First-principles data

With r2SCAN+DMFT at 600 K with a fixed double counting, we obtain for Mn3V (Immm, No. 71) (double counting: fixed, bands: r2scan, kelvin: 600) a percentage of magnetic-ion-derived states at the poorer edge of the DMFT gap E_g, reported as 0 if E_g is zero or set by a wide band of 0.00 %.
With PBEsol+DMFT at 600 K, we obtain for CoO (Pm-3n) (double counting: following, kelvin: 600) a percentage of magnetic-ion-derived states at the poorer edge of the DMFT gap E_g, reported as 0 if E_g is zero or set by a wide band of 0.00 %.
Calculations on Co2Pd2Zn9 (I-43m) (double counting: fixed, bands: r2scan, kelvin: 600) with r2SCAN+DMFT at 600 K with a fixed double counting yield a percentage of magnetic-ion-derived states at the poorer edge of the DMFT gap E_g, reported as 0 if E_g is zero or set by a wide band of 0.00 %.
With r2SCAN+DMFT at 600 K with a fixed double counting, we obtain for FeMnMo (P4_122, No. 91) (double counting: fixed, kelvin: 600) a percentage of magnetic-ion-derived states at the poorer edge of the DMFT gap E_g, reported as 0 if E_g is zero or set by a wide band of 0.00 %.
With r2SCAN+DMFT at 600 K with a fixed double counting, we obtain for Mn3ScLiSi8B48 (Pm, No. 6) (double counting: fixed, kelvin: 600) a percentage of magnetic-ion-derived states at the poorer edge of the DMFT gap E_g, reported as 0 if E_g is zero or set by a wide band of 0.00 %.
Calculations on Pd2CoTi (P4mm, No. 99) (double counting: fixed, bands: pbesol, kelvin: 600) with PBEsol+DMFT at 600 K with a fixed double counting yield a percentage of magnetic-ion-derived states at the poorer edge of the DMFT gap E_g, reported as 0 if E_g is zero or set by a wide band of 0.00 %.
With PBEsol+DMFT at 600 K with a fixed double counting, we obtain for V2CuS4 (Fd-3m, No. 227) (double counting: fixed, kelvin: 600) a percentage of magnetic-ion-derived states at the poorer edge of the DMFT gap E_g, reported as 0 if E_g is zero or set by a wide band of 0.00 %.
Calculations on GaMnPt2 (I4/mmm, No. 139) (double counting: fixed, kelvin: 600) with r2SCAN+DMFT at 600 K with a fixed double counting yield a percentage of magnetic-ion-derived states at the poorer edge of the DMFT gap E_g, reported as 0 if E_g is zero or set by a wide band of 0.00 %.
With r2SCAN+DMFT at 600 K, we obtain for Mo5V2TaLi4N12 (P321, No. 150) (double counting: following, bands: r2scan, kelvin: 600) a percentage of magnetic-ion-derived states at the poorer edge of the DMFT gap E_g, reported as 0 if E_g is zero or set by a wide band of 0.00 %.
With r2SCAN+DMFT at 600 K, we obtain for Ru6BaO12 (I4/m, No. 87) (double counting: following, bands: r2scan, kelvin: 600) a percentage of magnetic-ion-derived states at the poorer edge of the DMFT gap E_g, reported as 0 if E_g is zero or set by a wide band of 0.00 %.
Calculations on Ni2Pd5Sn (P4/mmm) (u: 5.0, double counting: fixed, bands: r2scan, kelvin: 600) with r2SCAN+DMFT at 600 K with U = 5 eV and a fixed double counting yield a percentage of magnetic-ion-derived states at the poorer edge of the DMFT gap E_g, reported as 0 if E_g is zero or set by a wide band of 0.00 %.
With r2SCAN+DMFT at 600 K with a fixed double counting, we obtain for BeCo6Si12 (C2/m, No. 12) (double counting: fixed, bands: r2scan, kelvin: 600) a percentage of magnetic-ion-derived states at the poorer edge of the DMFT gap E_g, reported as 0 if E_g is zero or set by a wide band of 0.00 %.
Calculations on TcMoBa2O6 (Fm-3m, No. 225) (double counting: fixed, bands: r2scan, kelvin: 600) with r2SCAN+DMFT at 600 K with a fixed double counting yield a percentage of magnetic-ion-derived states at the poorer edge of the DMFT gap E_g, reported as 0 if E_g is zero or set by a wide band of 0.00 %.
With r2SCAN+DMFT at 600 K with a fixed double counting, we obtain for SnRhLi (P6_3/mmc, No. 194) a percentage of magnetic-ion-derived states at the poorer edge of the DMFT gap E_g, reported as 0 if E_g is zero or set by a wide band of 0.00 %.
With r2SCAN+DMFT at 600 K with a fixed double counting, we obtain for AlCo2Mn5 (Pmn2_1, No. 31) (double counting: fixed, kelvin: 600) a percentage of magnetic-ion-derived states at the poorer edge of the DMFT gap E_g, reported as 0 if E_g is zero or set by a wide band of 0.00 %.
With r2SCAN+DMFT at 600 K with a fixed double counting, we obtain for RuZr6O (P-1, No. 2) a percentage of magnetic-ion-derived states at the poorer edge of the DMFT gap E_g, reported as 0 if E_g is zero or set by a wide band of 0.00 %.